DFT-r2SCAN gives an atomically thin sheet of SnMgO2 (εxx = +3%, other strain components zero, x ∥ shortest lattice vector) (remark: doubtful) an electron affinity χ of 0.99 eV.

HSE06@PBE predicts that a sheet of InSbS3 (remark: doubtful) has an electron affinity χ of 4.43 eV.

DFT-r2SCAN gives an atomically thin sheet of antimony oxysulfide (+2.4% in-plane uniaxial strain perpendicular to the shortest lattice vector) an electron affinity χ of 3.30 eV.

RPBE predicts that a sheet of Bi4Se3S3 (remark: doubtful) has an electron affinity χ of 3.83 eV.

DFT-PBE predicts that a sheet of Sb2Te3 has an electron affinity χ of 4.34 eV.

DFT-PBE predicts that an atomically thin sheet of ScFeCl6 (biaxially strained in plane by +2%) has an electron affinity χ of 6.51 eV.

DFT-HSE06 gives an atomically thin sheet of gallium monotelluride an electron affinity χ of 3.46 eV.

DFT-HSE06 gives an atomically thin sheet of Zr2S3Se an electron affinity χ of 5.51 eV.

DFT-r2SCAN predicts that an atomically thin sheet of germanium(II) selenide (+1% in-plane uniaxial strain perpendicular to the shortest lattice vector) has an electron affinity χ of 3.27 eV.

DFT-PBE gives an atomically thin sheet of Bi2Te2S (uniaxial strain εxx = +2.4%, x ∥ shortest lattice vector) an electron affinity χ of 4.69 eV.

PBEsol+D3(BJ) gives an atomically thin sheet of InGaSSe (uniaxial strain εxx = -1%, x ∥ shortest lattice vector) (remark: doubtful) an electron affinity χ of 4.23 eV.

DFT-HSE06 gives a sheet of SnGeAs4Se8 (remark: doubtful: the step to a band edge, which was taken from another method's bands, may not hold here) an electron affinity χ of 4.97 eV.

DFT-PBEsol predicts that an atomically thin sheet of NbReS4 (biaxially strained in plane by +1.2%) has an electron affinity χ of 4.56 eV.

PBE+D3 predicts that an atomically thin sheet of Sn3S4Se2 has an electron affinity χ of 5.15 eV.

DFT-PBE predicts that an atomically thin sheet of Pb2SSe (remark: doubtful) has an electron affinity χ of 2.96 eV.

DFT-PBE predicts that an atomically thin sheet of ZrSnS4 has an electron affinity χ of 6.28 eV.